First-principles data

Fe<sub>5</sub>Ge<sub>3</sub>B (P6<sub>3</sub>/mcm)
functional: r2SCAN meta-GGA
magnetic moment per atom: 0.92 μB per atom

Cu7TiTa7TcN16 (C2/m)
functional: r2SCAN meta-GGA
magnetic moment per atom: 0.00 μB per atom